With MACE-MPA-0 (machine-learned potential), we obtain for monoclinic ordered In0.375Ga0.625P0.75As0.125Sb0.125 (Cm) a bulk modulus of 67 GPa.

Calculations on neutral V_{Al} in hexagonal Ga2AlN3 (P63mc) (cell size N_atoms = 48) with DFT-PBE yield a mean outward shift of the defect site's first shell of neighbours of 0.246 Å and a largest shift of a host atom of 0.284 Å.

With DFT-PBE, we obtain for the (11-20) surface of Nb2SC MAX phase (P63/mmc) (8.2 Å film) (remark: doubtful: it includes the strain energy of another functional's geometry) a surface energy of 1.96 J/m2.

Calculations on a 2D slab of ordered GaTe0.375Se0.125S0.5 with DFT-r2SCAN yield a theoretical band gap of 1.62 eV.

With DFT-PBE, we obtain for the rhombohedral Si3C (11-20) surface (R3m) (3.4 Å thick layer) an ionization potential of 5.02 eV.

Calculations on In2SeS (R3m) with PBE+D3(BJ) yield a lattice constant a of 3.946 Å, a lattice constant c of 24.41 Å, a density of 5.155 g/cm³, a mean distance to the nearest neighbour of 2.592 Å and a mean spacing of the layers of 8.137 Å.

With PBE0, we obtain for a neutral Cl vacancy (site 3 of 3) in KNa4Cl5 (Immm) (30-atom cell) (remark: doubtful) a net spin moment of the cell of 0.000 μB and a largest spin moment on one atom of 0.000 μB.

Calculations on Li_{Zn} in a sheet of indium zinc sulfide (ZnIn2S4) (substitution level 1/4) with DFT-PBEsol (remark: doubtful: the moment doesn't fit the electron count, so bands are partly filled on this k-mesh) yield a net spin moment of the cell of 0.741 μB and a largest spin moment on one atom of 0.113 μB.

With PBE+D3(BJ), we obtain for Hg_{In} (site 2 of 2) in epsilon-indium monoselenide (substitution level 1/16) a lattice constant a of 4.055 Å, a lattice constant c of 16.33 Å, a mean distance from the doped site to its 4 nearest neighbours of 2.721 Å and a change in volume per atom of -0.871 %.

With PBEsol+D3(BJ), we obtain for the orthorhombic ordered Ga0.6Al0.4P0.4As0.6 (100) surface (Imm2) (8.0 Å thick layer) (remark: doubtful: it includes the strain energy of another functional's geometry) a surface energy of 1.05 J/m2.

With DFT-PBEsol, we obtain for the rocksalt zirconium monocarbide (001) surface (4.7 Å thick layer) (remark: doubtful) a work function of 3.13 eV. In experiments on ZrC (Fm-3m), the work function is 3.8 eV.

Calculations on neutral V_{Ni} (site 4 of 5) in monoclinic Pt3Ni5Si8 (Pm) (vs. pure elements, 32 atoms/cell) with MACE-MPA-0 (machine-learned potential) yield a formation energy of 1.78 eV.

With PET-OMat-S (machine-learned potential), we obtain for orthorhombic ordered Al0.5Ga0.5H3 (Imma) a formation energy of 0.10 eV/atom.

With DFT-HSE06, we obtain for orthorhombic ordered Sn0.5Si0.25Ge0.25O2 (Immm) (remark: doubtful: it includes the strain energy of another functional's geometry) an energy of mixing from SnSiO4 and SnGeO4 in the Cmmm structure of 3.315 meV/atom.

Calculations on rhombohedral ordered K0.5Li0.5NbO3 (R3) with HSE06@PBE yield a theoretical band gap of 4.69 eV.

With DFT-PBE, we obtain for the zincblende silicon carbide (110) surface (7.7 Å film with H-terminated surfaces) an ionization potential of 5.11 eV.